DFT results

[r2SCAN+rVV10] diffusion of the pair of substitutional S and a vacancy on Si sites along the coincidence interface of tetragonal MoSi2(110) with two sheets of graphene, supercell with 4:13 surface unit cells, rotation angle 13.9°, in-plane strains in graphene of 2.1% and 1.8% (remark: the same calculation in r2SCAN missed its lab check; an idealized interface; may be too low, as the bulk's cell is small): defect segregation energy with respect to bulk MoSi2 (negative = bound) = -2.19 eV
[r²SCAN] diffusion of the pair of substitutional Sb and a vacancy on Si sites along the (114)[1-10] symmetric tilt grain boundary in C11b MoSi2 (remark: not checked against measurements): defect segregation energy with respect to bulk MoSi2 (negative = bound) = -3.20 eV